Calculated properties

At the LC-ωPBE level, Ga3InSbAs3 (P1) shows a calculated smallest direct gap of 5.044 eV. According to HSE06, MgPb2Se3 (Immm) has a calculated band gap of 1.06 eV. At the rev-vdW-DF2 level, NbTaS4 (P2/m) (remark: doubtful: the result may have an error that comes from the set-up or the analysis) shows a reflectance at 589 nm of 24.92 %, a refractive index at 589 nm of 1.589 and an extinction coefficient at 589 nm of 1.328. According to TPSSh, In2SbAsS6Se2 (P1) has a calculated band gap of 2.65 eV. According to AM05, AlAgZr (Imma) has a formation energy of -0.32 eV/atom. At the LDA level, AgAlS2 (silver thioaluminate) (R3m) shows a formation energy of -0.79 eV/atom. At the mBEEF level, SnIrHf (Pnma) shows a volume of 18.8 Å³/atom. At the PET-MAD-S 1.6 (machine-learned potential) level, Sn3GaNb2 (Fdd2) shows a volume of 21.8 Å³/atom. At the SG4 level, NbRu4Al3 (Cmmm) (remark: doubtful: it includes the strain energy of another functional's geometry) shows a formation energy of -0.64 eV/atom. At the r2SCAN+rVV10 level, AlCrLa2O6 (P4/mmm) (same cell size and shape as Ac2CrAlO6) shows a net magnetic moment of 0.30 μB/atom. According to HSE12, Al2Ta2Ti (P4/mbm) has a lowest optical phonon at the zone centre (negative if imaginary) of 101.4 cm⁻¹. According to PET-OMAD-S (machine-learned potential), AuSi4Sb2 (C2/m) ((001) plane strained biaxially by -2%) has a volume of 20.7 Å³/atom.